Calculated properties

thermal ALD of Ru on Ru(0001) from Ru(hfac)2(CO)2, then O2, then NH3, doses: 10 Pa for 2 s then 100 Pa for 10 s then 100 Pa for 10 s, with 5 s purges, hfac: hexafluoroacetylacetonate
functional: a mean-field microkinetic model on optB88-vdW//rev-vdW-DF2 (worse than guessing on published processes)
remark: this model missed its lab check; the model has no sink for the precursor's carbon, so any that stays limits growth; no growth of Ru, with solid RuO2 favoured; that may be false, as this functional puts deposition too far uphill
net growth per cycle (GPC) of Ru at 100 °C: 0.00 atoms/nm²
net growth per cycle (GPC) of Ru at 200 °C: 0.00 atoms/nm²
net growth per cycle (GPC) of Ru at 300 °C: 0.00 atoms/nm²
net growth per cycle (GPC) of Ru at 400 °C: 0.00 atoms/nm²